{"formula": "BiAsO3", "sg": "P-1", "xc": "r2SCAN+rVV10", "E_form [eV atom⁻¹]": -1.3}
{"formula": "CsTlP2S6", "sg": "Pmmn", "xc": "r2SCAN", "E_form [eV atom⁻¹]": -0.6}
{"formula": "Cs2Zr9Ir12Al5Sb2", "sg": "P-4m2", "xc": "r2SCAN", "E_form [eV atom⁻¹]": -0.9}
{"formula": "Cu4TiS4", "sg": "P-43m", "xc": "r2SCAN+rVV10", "E_form [eV atom⁻¹]": -0.7}